Calculated properties

We ran ωB97M-V//PBE0-D3(BJ) on gaseous MoO2Br2 (10 Pa in 100 Pa of N2) (remark: not checked against measurements) and found that its log10 of the thermodynamic equilibrium fraction of formula units found as monomers at T = 100 °C is 0.0, its log10 of the thermodynamic equilibrium fraction of formula units found as monomers at T = 200 °C is 0.0, its log10 of the thermodynamic equilibrium fraction of formula units found as monomers at T = 300 °C is 0.0 and its log10 of the thermodynamic equilibrium fraction of formula units found as monomers at T = 400 °C is 0.0. We ran ωB97M(2)//PBE0-D3(BJ) on gaseous Co(CO)4 (10 Pa in a N₂ background of 100 Pa) (remark: not checked against measurements; far from the other functionals) and found that its log10 of the thermodynamic equilibrium fraction of formula units found as monomers at T = 100 °C is -9.5, its log10 of the thermodynamic equilibrium fraction of formula units found as monomers at T = 200 °C is -5.9, its log10 of the thermodynamic equilibrium fraction of formula units found as monomers at T = 300 °C is -3.5 and its log10 of the thermodynamic equilibrium fraction of formula units found as monomers at T = 400 °C is -1.8. We ran PBE0-D3(BJ) on gaseous RuCl4 (10 Pa in 100 Pa of N2) (remark: not checked against measurements; a ground state's spin is unsure) and found that its log10 of the thermodynamic equilibrium fraction of formula units found as monomers at T = 100 °C is -0.8, its log10 of the thermodynamic equilibrium fraction of formula units found as monomers at T = 200 °C is 0.0, its log10 of the thermodynamic equilibrium fraction of formula units found as monomers at T = 300 °C is 0.0 and its log10 of the thermodynamic equilibrium fraction of formula units found as monomers at T = 400 °C is 0.0. We ran ωB97M(2)//PBE0-D3(BJ) on gaseous ScCp2Cl (10 Pa in 100 Pa of N2) (remark: not checked against measurements) and found that its log10 of the thermodynamic equilibrium fraction of formula units found as monomers at T = 100 °C is -4.2, its log10 of the thermodynamic equilibrium fraction of formula units found as monomers at T = 200 °C is -1.6, its log10 of the thermodynamic equilibrium fraction of formula units found as monomers at T = 300 °C is -0.1 and its log10 of the thermodynamic equilibrium fraction of formula units found as monomers at T = 400 °C is 0.0. We ran ωB97M(2)//PBE0-D3(BJ) on gaseous RhCl(CO)2 (10 Pa in a N₂ background of 100 Pa) (remark: not checked against measurements) and found that its log10 of the thermodynamic equilibrium fraction of formula units found as monomers at T = 100 °C is -11.4, its log10 of the thermodynamic equilibrium fraction of formula units found as monomers at T = 200 °C is -7.5, its log10 of the thermodynamic equilibrium fraction of formula units found as monomers at T = 300 °C is -4.9 and its log10 of the thermodynamic equilibrium fraction of formula units found as monomers at T = 400 °C is -3.1. When gaseous ZrCl4 (10 Pa in a N₂ background of 100 Pa) is calculated with PBE0-D3(BJ) (remark: not checked against measurements), the log10 of the thermodynamic equilibrium fraction of formula units found as monomers at T = 100 °C is 0.0, the log10 of the thermodynamic equilibrium fraction of formula units found as monomers at T = 200 °C is 0.0, the log10 of the thermodynamic equilibrium fraction of formula units found as monomers at T = 300 °C is 0.0 and the log10 of the thermodynamic equilibrium fraction of formula units found as monomers at T = 400 °C is 0.0.